Simulation summary

At the r²SCAN level, WScB4 in P2/m shows an average volume per atom of 10 Å³/atom.
According to r2SCAN+U, ZrWO4 in C2/m has an average volume per atom of 12 Å³/atom.
According to HSE06, SrBa4O5 in Cmcm has an average volume per atom of 20 Å³/atom.
According to r²SCAN, HfPr3As2F7 in P-3m1 has an average volume per atom of 16 Å³/atom.